DFT results

With HSE06-D3(BJ)//r2SCAN+rVV10 with a ωB97M-V cluster correction, we obtain for the etch step (*O)SiF3 + HF(g) + HF(g) → *OH + HF(g) + SiF4(g) (HF breaking the last Si-O back bond, with a second HF as the proton's relay; once the site has reacted with 1 HF) on (0001) face of alpha-quartz SiO2 bearing 9.7 fluorine atoms per square nanometer (1.44 nm² cell) (remark: not checked against measurements; a lower adsorbed state, with the proton already passed, may exist) an energy change on co-adsorbing the two unreacted molecules (negative means bound) of -0.53 eV.